a 4-atom Re cluster on a free monolayer of MoS2, with one top S in 16 missing (unreacted with the surface) was studied in r2SCAN+rVV10 (remark: this method missed its lab check; rests on an intact structure that is metastable against reacting with the surface; the flat form isn't level), where its relative energy of the upright or heaped isomer with respect to the flat-lying isomer equals -1.53 eV.

Within r2SCAN on r2SCAN+rVV10 geometries, reacted Si2H6 (split into H3OSi (with OH from the slab, on Ge) and H4Si (with no bond to the surface)) on Ge(100)-(2×1) slab with one OH at the same end of every dimer in a row and one H at the opposite end (surface coverage 0.78 nm⁻²) (remark: other products may be lower) is found to have a ΔVL on adsorption with respect to the adsorbate-free substrate of 0.10 eV.

the fourth transition state in the aqueous oxidation of the Ge-Si bond of GeH2F-SiH3 (a cluster model of SiGe) by HO2⁻ (3 further explicit waters, etchant at 1 mol/L, multistep oxidation; at this point: Ge-O forms and O-O breaks) was studied in B3LYP-D4/C-PCM, where its Ge(central)–Si(leaving) bond length equals 3.172 Å, its magnitude of the imaginary vibrational frequency equals 63 1/cm, its d(Ge–O) of the forming bond equals 2.930 Å and its angle between the incoming and leaving groups at the reaction center equals 32 degrees.

Within PBE0-D3(BJ)//ωB97X-D3(BJ), the gas-phase ligand exchange TaH3Cl2 + AlH3 → TaH4Cl + AlH2Cl (remark: not checked against measurements) is found to have a ΔH$_{r}$(T = 298 K) of 47.4 kJ mol⁻¹.

Within r2SCAN ΔSCF on r2SCAN+rVV10 geometries, a C atom (bonded to 2 O and C, and to Ta of the surface) of intact adsorbed acetic acid on pristine tantalum (110) substrate (surface coverage 0.81 nm⁻²) (remark: not checked against measurements; at best metastable, as a reacted form is lower) is found to have an E$_{B}$(C 1s) + Φ(adsorbate-free surface) − E$_{B}$(C 1s, C bonded to 2 O and C in AcOH gas) of -3.25 eV, an initial-state contribution to the C 1s core-level shift relative to C bonded to 2 O and C in gas-phase AcOH (work function of the adsorbate-free surface added) of 0.85 eV and a final-state term of the C 1s CLS (ref. C bound to 2 O and C in AcOH gas, adsorbate-free surface WF added) of -4.10 eV.

A Zn atom (bonded to 3 O; to 4 O without the defect; 2.63 Å from the defect) at an O vacancy (charge +2; the missing O was bonded to 1 Ga and 3 Zn; nearest metals Zn at 2.4 Å, Zn at 2.5 Å, Zn at 2.6 Å, Ga at 2.7 Å and In at 3.1 Å) in amorphous In-Ga-Zn-O (In:Ga:Zn = 3:2:1) was studied in LAK on r2SCAN geometries (remark: such values missed their lab check; a learned potential made the glass), where its ⁶⁷Zn quadrupolar coupling constant C_Q equals 59.0 MHz.

gaseous PtCpMe3 (name: (cyclopentadienyl)trimethylplatinum) was studied in binary-encounter-Bethe (BEB) theory on Hartree-Fock orbitals with an ωB97M-V threshold (remark: not checked against measurements), where its total electron ionization (EI) cross-section maximum equals 25.8 Å² and its electron energy at the peak of the ionisation cross section equals 74 eV.

The Al$_{Si}$–Al$_{Si}$ center in 4H-carborundum (ground-state configuration in each charge state) was studied in DD-r2SCAN (remark: the pair may not be bound; its two charges lie on unlike sites or axes; not checked against measurements), where its charge-state transition level (-/2-) referenced to the VBM equals 1.02 eV, its pressure coefficient of the energy separation from the VBM up to the (-1/-2) level equals 3 meV/GPa and its pressure coefficient of E$_{C}$ − ε(-1/-2) equals 0 meV/GPa.

The 16 O atoms (those within 4 Å of the defect) at an O vacancy with one H 2.1 Å away (charge -1; as H on metal; the missing O was bonded to 1 In, 1 Ga and 1 Zn; the metals nearest to the vacant site are Zn at 1.5 Å, Ga at 1.6 Å, In at 2.4 Å, Ga at 3.1 Å and Zn at 3.3 Å) in amorphous In-Ga-Zn-O (In:Ga:Zn = 1:3:2) was studied in r²SCAN (remark: not checked against measurements; a learned potential made the glass; the structure isn't a minimum in HSE06; metals trap two of the electrons, and in HSE06 such forms are almost never as stable as charge +1; without the cell's charged background, about 0.2 eV higher per unit of positive charge), where its initial-state ⟨E$_{B}$(defect) − E$_{B}$(no defect)⟩ for the O 1s level of the same atoms equals -0.07 eV.

the surface dissociation step RuH$_{2}$(PF$_{3}$)$_{2}$* + * → RuH(PF$_{3}$)$_{2}$* + H* on Al/Ru-terminated RuAl(110) was studied in rev-vdW-DF2, where its Ru-H separation at the saddle point for the dissociating bond equals 2.10 Å, its ν‡ (magnitude of the imaginary frequency, fixed slab) equals 180 1/cm, its net atomic Bader charges summed over the adsorbate in the transition state equals -1.10 e and its zero-point energy correction to the forward activation energy equals -0.06 eV.

A surface O atom (bonded to Si, and to Hf of the adsorbate; accepting an H bond from N; 0.1 Å above the adsorbate-free surface's top heavy atom) beside reacted Hf(NEtMe)4 (turned into C12H33HfN4 (with H from the slab, on O)) on β-Si$_{3}$N$_{4}$(0001) termination carrying 6.0 OH + 6.0 NH per nm² (surface coverage 0.67 nm⁻²) was studied in HSE06 ΔSCF on r2SCAN+rVV10 geometries (remark: its lab check passed, but had no case like this; the surface is metastable, as it has a lower form; other products may be lower), where its O 1s binding energy (referenced to the vacuum level of the adsorbate-free surface, calibrated to one measured line) equals 536.05 eV.

Within TASK, an Al vacancy near the interface of Al$_{0.5}$Ga$_{0.5}$N strained in-plane to the GaN(0001) lattice (1.0 Å from interface 2 into the Al$_{0.5}$Ga$_{0.5}$N facing the N-polar (000-1) face of GaN, bonded to 4 N) (remark: one site in one model; one charge is only metastable; a broken-symmetry spin state; the same calculation in HSE06 missed its lab check) is found to have an ε(+1/0) − E$_{VBM}$, GaN of -0.05 eV.

Within r²SCAN, N$_{i}$ in B-diniobium pentoxide (remark: the spin is unsure; a lower state may be missing; this charge state isn't settled) is found to have a local magnetic moment on the N atom in charge state 0, within its PAW sphere of 0.34 Bohr magnetons.

An O atom (bonded to 1 Ga and 3 Zn; 3.45 Å from the defect) at interstitial H (charge -1; as H on metal; nearest metals Zn at 1.6 Å, Zn at 1.6 Å, Ga at 3.0 Å, Zn at 3.5 Å and Zn at 3.6 Å) in a-Ga-Zn-O (cation ratio Ga:Zn = 1:2) was studied in r²SCAN (remark: not checked against measurements; a learned potential made the glass; usually not the lowest form at this charge; includes a lasting rearrangement of the glass; without the cell's charged background, about 0.2 eV higher per unit of positive charge; with the core hole its sign may differ), where its O 1s binding energy shift in the initial-state approximation, relative to the O mean in the pristine film equals 0.35 eV and its O 1s binding energy shift without final-state effects, relative to the same atom in the absence of the defect equals 0.06 eV.

Within r²SCAN, a Zn atom (bonded to 4 O; 2.74 Å from the defect) at interstitial H (charge +1; as a hydroxyl; nearest metals In at 2.6 Å, In at 2.6 Å, In at 2.6 Å, Zn at 2.7 Å and Zn at 3.0 Å) in melt-quenched amorphous InGaZnO$_{4}$ (quench rate 3 K/ps) (remark: such values missed their lab check; a learned potential made the glass) is found to have a ⁶⁷Zn quadrupolar coupling constant C_Q of 19.0 MHz and a η$_{Q}$ of 0.09.

CH$_{3}$OH(a) → CH$_{2}$OH(a) + H(a) on the Ir(111) surface with a preadsorbed oxygen density of 9.7 atoms/nm² (cell cross-section 1.03 nm^2) was studied in rev-vdW-DF2 (remark: not checked against measurements; the layer rearranges into a higher form than its reference, and a lower one may exist; the search may have missed a lower arrangement of the layer), where its energy change of the surface reaction, each species adsorbed on its own equals 0.64 eV.